Simulation summary

HSE06+D3(BJ) run on monoclinic InGa5Te3Se3 (Cm) finished: average volume per atom = 26.8 Å3/atom
r²SCAN run on ordered chalcopyrite ZnSnP2, at 3 GPa finished: volumetric change = -3.641 %